Mg2SnGeP4 (I-4) / HSE06 hybrid DFT / calculated band-gap energy 2.2 eV
ZnInAsSe (Pca2_1) / HSE06 hybrid DFT / calculated band-gap energy 1.3 eV
PdCu6 (R-3m) / r2SCAN-L / calculated band-gap energy 0.0 eV
HfV2O6 (C2/m) / HSE06 hybrid DFT / calculated band-gap energy 3.0 eV
mercury(II) hydroxide fluoride (P2_12_12_1) / HSE06 hybrid DFT / calculated band-gap energy 2.7 eV
Pm2InTe (Cmcm) / HSE06 hybrid DFT (remark: 4f levels left out) / calculated band-gap energy 0.0 eV
MgZnS2 (Pna2_1) / HSE06 hybrid DFT / calculated band-gap energy 4.1 eV
HfZr7N8 (Fm-3m) / r2SCAN meta-GGA / calculated band-gap energy 0.0 eV
Ba2Ag2Te3 (C2/m) / an optimally tuned hybrid with spin-orbit coupling / calculated band-gap energy 2.2 eV
Ag24SbP7Se32 (Cm) / r2SCANh / calculated band-gap energy 1.3 eV
CsNd2Ag3Te5 (Cmcm) / HSE06 hybrid DFT (remark: 4f levels left out) / calculated band-gap energy 1.5 eV
forsterite (Mg2SiO4) (Pnma) / an optimally tuned hybrid / calculated band-gap energy 8.7 eV; vs experiment: band gap 8.7 eV (forsterite, 300 K, normal-incidence specular reflectance)
Ti63Fe (Fmm2) / r2SCAN meta-GGA / calculated band-gap energy 0.0 eV
Ca4Al6O12S (I-43m) / GW (G0W0@r2SCAN) / calculated band-gap energy 6.3 eV
HgTi3N2 (P6_3/mmc) / GGA-PBEsol / calculated band-gap energy 0.0 eV
MgZn4S5 (Cmc2_1) / r2SCAN meta-GGA / calculated band-gap energy 3.0 eV